Computed values

| Compound | Space group | System | Theory | Remark | Peak τ-scaled power factor σS²/τ at 300 K [×10¹⁰ W/(m K² s)] | Peak τ-scaled power factor σS²/τ at 600 K [×10¹⁰ W/(m K² s)] | Peak τ-scaled power factor σS²/τ at 900 K [×10¹⁰ W/(m K² s)] |
|---|---|---|---|---|---|---|---|
| ScInS2 | R-3m, #166 | valence-band holes | r2SCAN+SOC | The undoped crystal's own electrons and holes change the coefficient by 10 μV/K or more up to 10¹⁸ per cm³ at 600 K and up to 10¹⁹ at 900 K, and the second set's often at heavier doping and lower temperature too. Those values hang on the gap, and on giving electrons and holes the same relaxation time. r2SCAN usually makes a gap too narrow. HSE06 gives these bands a gap of 0.82 eV | 3.4 | 9.0 | 16 |